Calculated properties

With r2SCAN+D3(BJ), we obtain for orthorhombic ordered SnS0.5Se1.5 (space group Pmn21, No. 31) a ΔH_f of -0.48 eV atom⁻¹.

Calculations on orthorhombic WGa (space group Cmcm, No. 63) with HISS yield a volume per atom of 15.0 Å3/atom.

Calculations on trigonal Mg2CdP2 (space group P3m1, No. 156) with TASK yield a hole effective mass (harmonic mean over directions) of 0.417 m_e.

Calculations on CsMgAuS2 (space group Cmme) with PBEsol yield a ΔH_f of -1.06 eV atom⁻¹.